amorphous InGaZnO₄ with a low mass density of 5.24 g cm⁻³, O atom (bonded to 1 In, 2 Ga and 1 Zn; 3.44 Å from the defect) at an O vacancy (charge 0; the missing O was bonded to 2 In and 1 Zn; nearest metals In at 1.6 Å, In at 1.7 Å, Zn at 2.2 Å, Ga at 3.2 Å and Zn at 3.3 Å) / HSE06 on r²SCAN geometries (remark: such values missed their lab check; a learned potential made the glass) / quadrupole coupling C_Q of ¹⁷O: 4.21 MHz
bare Mo(110), C atom (in C2H2; bonded to H and C, and to 3 Mo of the surface; one of 2 alike) of reacted C2H4 (split into C2H2 (on Mo) and 2 × H (on Mo)), coverage 0.89 per nm² / PBEsol ΔSCF on r²SCAN+rVV10 geometries (remark: not checked against measurements; other products may be lower) / core-level C 1s binding-energy shift (relative to C bonded to 2 H and C in gaseous C2H4, after adding the adsorbate-free surface's work function): -2.31 eV
dissociative electron capture by gaseous CoF₃ to give CoF₂⁻ and atomic fluorine / ωB97M-V//ωB97X-D3(BJ) (remark: not checked against measurements) / thermochemical threshold energy at 0 K: 0.96 eV
gaseous SiH2Et, name: ethyldihydridosilicon / ωB97M-V//ωB97X-D3(BJ) / adiabatic electron affinity: 1.27 eV